clean NiAl(110) surface, Cl atom (bonded to Ta) of intact adsorbed TaCl5, adsorption density 1.08 nm⁻² by PBEsol ΔSCF on r2SCAN+rVV10 geometries (remark: not checked against measurements; a charge-transfer final state, so the main line may lie higher) -> Cl 2p3/2 binding energy shift relative to Cl bonded to Ta in gas-phase TaCl5 (2.27 Å from its heavy neighbor), with the adsorbate-free surface's work function added -3.65 eV
OH-terminated amorphous TiO2 (4.1 OH nm⁻²), reaction OH* + BuSH → SBu* + H2O (BuSH = butanethiol), lateral cell area 1.46 nm², under 10 Pa of gas by transition-state theory on r2SCAN+rVV10 (remark: this method missed its lab check on sticking probabilities; one patch of a glass that a learned potential made) -> activation energy for reaction out of the adsorbed state from the Arrhenius equation at 250 °C 0.26 eV, lg(A/s⁻¹) for the forward reaction of the adsorbed reactant, T = 250 °C 11.8, log10(k/s⁻¹) from the adsorbed state at 250 °C 9.3, base-10 logarithm of the reactive sticking coefficient, 250 °C -2.3
beta-Si3N4, As replacing Si, net spin moment: 1 μB for charge 0, 0 μB for charge -1, metastable defect configuration for charge 0 by HISS (remark: it has rearranged away from the named sites; one charge is never the lowest (negative U); this method missed its lab check) -> ε(1-/0) − E_v 2.27 eV, E_c − ε(1-/0) 4.36 eV
P6_3mc ZnO with a substitutional In_Zn concentration of 5.9×10²⁰ cm⁻³ (1.39% of Zn sites), periodic dopants in charge state q = 0, undoped lattice parameters from r2SCAN, w/o SOC by r2SCAN (remark: the same calculation in HSE06 missed its lab check) -> calculated bandgap shift upon doping, measured between the host-like band edges -0.070 eV